Within LDA, the (100) face of Fe-Pt-Ni compound Fe3PtNi2 (Cmmm) (slab thickness = 5.4 Å) is found to have a net magnetization of 1.72 μB/atom.

Within MACE-MPA-0+D3(BJ) (machine-learned potential), CaMgP2Se3Te3 (P1) is found to have a bulk elastic modulus of 22 GPa.

Within HSE06, the point defect Sn_Ir in calcium iridium oxide Ca5Ir3O12 (P-62m) (1/6 substitution) is found to have an energy of substitution of -2.72 eV.

The (001) surface of Na3NbSe4 (I-43m) (7.4 Å film) was studied in HSE06, where its CBM depth below vacuum equals 4.06 eV.

The (110) face of Hf-Cu-Zn compound HfCu4Zn4 (I4/mmm) (slab thickness = 11.9 Å) was studied in r²SCAN+SOC, where its mean density of states in a window of roughly ±0.2 eV centred on EF equals 0.430 states/eV per atom.

The point defect V_Pd⁰ (next to 6 In and 3 La) in La-Pd-In compound LaPdIn (P31m) (27-atom supercell, elemental reference states) was studied in r2SCAN, where its ΔEf equals 1.85 eV.

The (100) face of La-Pt-Ga-Al compound LaPtGa2Al (Imm2) (slab thickness = 8.5 Å) was studied in r²SCAN+SOC (remark: doubtful), where its mean density of states in a window of roughly ±0.2 eV centred on EF equals 0.575 states/eV per atom.

Within r2SCAN, Zr substituting for Hf in HfTiP (P31m) (1 in 9) is found to have an energy of substitution of -0.27 eV.

Within PBEsol, the point defect Ru_Rh in Hf-Rh-Ga compound HfRh2Ga (I4/mmm) (1/16 substitution) is found to have an energy of substitution of 0.55 eV.

Within PBEsol+D3, the point defect Hg_Zn⁰ (site 3 of 4) in ordered Cd0.375Hg0.125Zn0.5S (Pm) (periodic cell with 32 atoms) is found to have a computed largest spacing between adjacent energy levels near the Fermi level of 1.089 eV and a computed HOMO-LUMO energy gap ΔEHL of 1.089 eV.

Within MS-B86bl, Ir substituting for Rh in Nb6MnRh (Pm-3) (1 in 4) (remark: doubtful: it includes the strain energy of another functional's geometry) is found to have an energy of substitution of -0.64 eV.

Au substituting for Ti in BaTiO3 (Amm2) (1 in 6) was studied in LDA+U (remark: doubtful: the moment doesn't fit the electron count, so bands are partly filled on this k-mesh), where its cell spin magnetic moment equals 0.777 Bohr magnetons and its maximum spin magnetic moment on a single atom equals 0.275 Bohr magnetons.